| compound | symmetry | functional | alloy formation enthalpy from the I4/mcm parent compounds Cr₂B and Cr₂C [meV atom⁻¹] |
|---|---|---|---|
| Cr₄BC | I422 | RPA@r²SCAN | -1.580 |